DFT results

crystal  space group  system  method  remark  result
InGaZnO4 in a low-density amorphous state at 4.75 g/cm³  -  O atom (bonded to 2 In and 1 Ga; 3.07 Å from the defect) at interstitial H (charge -1; as a hydroxyl; nearest metals In at 2.5 Å, Zn at 2.5 Å, In at 2.8 Å, Ga at 2.9 Å and In at 3.0 Å)  HSE06 on r2SCAN geometries  such values missed their lab check; a learned potential made the glass; metals trap two of the electrons, and in HSE06 such forms are almost never as stable as charge +1  C_Q(¹⁷O) 6.41 MHz
m-hafnium oxide  -  technetium incorporated on the hafnium sublattice, net spin 1 μB at charge -2 and 0 μB at charge -3  r2SCAN + one-dimensional multiphonon theory with HSE06 coupling  one charge is never the lowest (negative U); a lower electronic state was found; the carrier changes its orbital on the way; one vibration describes it poorly; such values missed their lab check badly, and real capture can be far faster  electron-capture cross section of the -2 charge state at 300 K, direct multiphonon process 1.7e-23 cm²
SiOCH, modeled as methylated amorphous SiO2 with 2.8 Si-CH3 and 1.4 OH per nm²  -  reaction O-H* + B2H6 → O-BH2* + BH3* + H2 (with further changes of bonds), lateral cell area: 1.45 nm²  ωB97M-V//r2SCAN+rVV10  not checked against measurements; one patch of a glass that a learned potential made; other bonds change too; the slab may have a lower form  final-state energy with products adsorbed, relative to reactants at infinite separation 0.00 eV; overall energy change of reaction from isolated reactants to isolated products 0.19 eV; energy required to desorb the gaseous product 0.19 eV
a-Si3N4 surface bearing 4.3 NH2 groups and 4.3 NH groups per nm²  -  reaction [C2H2N3]* + MoO2Cl2 → Cl* + [C2H2N3]MoO2Cl at a full inhibitor layer of 1,2,4-triazole (bound by triazole + NH2* → C2H2N3* + NH3; 3.4 per nm²), surface cell area 1.16 nm², p = 10 Pa  transition-state theory on HSE06-D3(BJ)//r2SCAN+rVV10  not checked against measurements; an unconfirmed saddle; its edge-sharing tetrahedra may be unusually reactive; one patch of a glass that a learned potential made; the slab has a lower form; with estimated vibrations  log10(net TOF / s⁻¹) at 250 °C, without competing reactions -5.5; log10(net TOF / s⁻¹) at 400 °C, without competing reactions -4.4; log10(net TOF / s⁻¹) at 550 °C, without competing reactions -3.7
2,2,6,6-tetramethyl-3,5-heptanedione (enol) adsorbed on Si(100)-(2×1), with one H on each dimer atom  -  0.42 intact molecules per nm²  RPBE-D3//r2SCAN+rVV10  not checked against measurements; at best metastable, as a reacted form is lower in r2SCAN+rVV10  Ead (negative values indicate attraction to the surface) -0.47 eV
Mo  Im-3m  step along [01-1] (that of faces tilted towards (111)) on the (211) surface, unreconstructed, one layer high, from the vicinal (533) surface with terraces 14.4 Å wide, mean over the Mo atoms with 8 neighbours within 3.25 Å  PBEsol  -  outward displacement from the bulk position normal to the vicinal surface -0.17 Å; average relative bond-length change Δd/d_bulk -3.0 %; centre of the occupied d band (εd − EF) -2.21 eV
bare Cu(111) surface  -  reaction MoCl5 → MoCl4* + Cl* at a full inhibitor layer of 3-hexyne (bound by hexyne → C6H9* + ½ H2; 2.7 per nm²), less one molecule per cell,, lateral cell area: 1.48 nm²  r2SCAN+rVV10  an unconfirmed saddle; the inhibitors move aside, over an unknown barrier  transition-state Bader charge of the reacting Cu atom 0.12 e; transition-state Bader charge of the reacting Mo atom 1.50 e; transition-state Bader charge of the reacting Cl atom -0.58 e
AlFI(ads) → AlI(ads) + F(ads) on NiAl(110) with mixed Al/Ni termination  -  -  harmonic transition-state theory on rev-vdW-DF2  this method missed its lab check on barriers  200 °C forward rate constant, log10(k/s⁻¹) 5.1; 300 °C forward rate constant, log10(k/s⁻¹) 6.5; 400 °C forward rate constant, log10(k/s⁻¹) 7.4; lg(k_rev/s⁻¹) at 300 °C, site-normalised, unit coverages 12.4
cyclo[C(CHC)CHCHCHCH]* on Ru(0001)  -  -  r2SCAN+rVV10//rev-vdW-DF2  the same calculation in rev-vdW-DF2 missed its lab check  formation energy ΔEf with respect to gaseous CH4 and H2 6.29 eV
XeF2 on amorphous Al2O3 (7.2 F per nm²)  -  0.90 intact molecules per nm²  RPBE-D3//r2SCAN+rVV10  not checked against measurements; one small patch, and a learned potential made the glass; the surface is metastable, as it has a lower form; at best metastable, as a reacted form is lower in r2SCAN+rVV10  Ead (negative values indicate attraction to the surface) -1.06 eV
N at the Cu(111)/α-quartz SiO2(0001) coincidence interface with O-terminated SiO2  -  solute at the most open of the Cu sites, 0.66 nm² of interface per solute, matching 4:1 surface unit cells, rotated 0°, SiO2 at 2.8% and 2.8% strain  r2SCAN  not checked against measurements; an idealized interface, with no sites tried inside the SiO2; the solute relaxes over 1 Å off that site  E_seg relative to an interstitial site in bulk Cu (negative if bound) -0.41 eV
gaseous SiMe(NH2)  -  name: amido(methyl)silicon  binary-encounter-Bethe (BEB) theory on Hartree-Fock orbitals with an ωB97M-V threshold  not checked against measurements  electron-impact total ionization cross section (TICS) at 70 eV 9.16 Å²; electron-impact total ionization cross section (TICS) at 100 eV 8.70 Å²; electron-impact total ionization cross section (TICS) at 200 eV 6.67 Å²; electron-impact total ionization cross section (TICS) at 500 eV 3.81 Å²; electron-impact total ionization cross section (TICS) at 1000 eV 2.29 Å²
W–O hydrolysis (cluster: WO2(OH)-OWO2OH, model for: WO3, reagent and solvent: water)  -  hydrolytic cleavage in neat water with 3 additional explicit waters  B3LYP-D4/C-PCM  this method missed its lab check; the metal has fewer neighbors than in many solids, so may react far more easily than its film; the metal may hold too few waters; ωB97M-V's barriers on metals are below measured ones; forms with a further bridge, which can be much lower, were left out  Gibbs free energy increase at 25 °C between the two points that define the ωB97M-V barrier 40.2 kJ/mol
Cu65N35 in amorphous form  -  liquid-quenched  PBEsol  some light atoms bonded to each other; partly a metal with trapped N2 molecules; its elements have begun to separate, so it may depend on the cell's size; not fully relaxed; a learned potential made the glass  minimum N–N nearest-neighbour separation 1.11 Å; minimum N–Cu interatomic distance 1.77 Å; minimum Cu–Cu nearest-neighbour separation 2.30 Å
zinc-blende GaAs  F-43m  Ge on As's site, in the growth that favours it most, with chemical potentials relative to the elements of 0 eV for Ge and -0.9 eV for As  r2SCAN with HSE06 band edges  not checked against measurements  ΔEf(q = 0) with the Fermi energy at the VBM 0.70 eV; ΔEf(q = -1) with the Fermi energy at the VBM 0.82 eV; formation energy with the Fermi level at midgap 0.14 eV
HCO(a) → CH(a) + O(a) on the Rh(111) surface with a preadsorbed oxygen density of 7.9 atoms/nm²  -  simulation cell of 1.01 nm² in the surface plane  harmonic transition-state theory on r2SCAN+rVV10//rev-vdW-DF2  the same calculation in rev-vdW-DF2 missed its lab check on clean surfaces' barriers; the layer rearranges into a higher form than its reference, and a lower one may exist; the search may have missed a lower arrangement of the layer; the slab's lower magnetic state isn't used  200 °C forward rate constant, log10(k/s⁻¹) -7.6; 300 °C forward rate constant, log10(k/s⁻¹) -4.1; 400 °C forward rate constant, log10(k/s⁻¹) -1.6; lg(k_rev/s⁻¹) at 300 °C, site-normalised, unit coverages 0.3
bixbyite In2O3  Ia-3  vacancy of In, charge 0, spin 1/2, on the In site with 6 O at a mean 2.19 Å, about C2 symmetry, nucleus: In with 6 O at 2.13 to 2.47 Å, 2.47 Å from the atom with the most spin, mean of 2 alike  HSE06  the isotropic part lacks core polarization  ¹¹⁵In isotropic hyperfine constant -31.4 MHz; anisotropic ¹¹⁵In hyperfine interaction constant b (A∥ = a + 2b) 0.61 MHz
(010) 180° domain wall in orthorhombic Pca21 ZrO2  -  with the tetragonal pattern reversed and the polar layers shifted by half a cell, at -1% biaxial strain across the polar axis  PBEsol  not checked against measurements  ΔP across the wall (O staying in its cation tetrahedron) 115.4 μC/cm²
clean GaN(0001)-2×2 with Ga adatoms  -  reaction H2(g) → H* + H* (dissociative adsorption; H goes to the Ga adatom and H to the Ga rest atom) at an adatom and the nearest rest atom (bare Ga and bare Ga), 1.05 nm² cell  transition-state theory on HSE06-D3(BJ)//r2SCAN+rVV10  r2SCAN+rVV10 missed its lab check on barriers  log10 of the number of barrier crossings per second per free site from the gas at 1 Torr, 700 °C 3.0; log10 of the number of barrier crossings per second per free site from the gas at 1 Torr, 900 °C 3.2; log10 of the number of barrier crossings per second per free site from the gas at 1 Torr, 1100 °C 3.3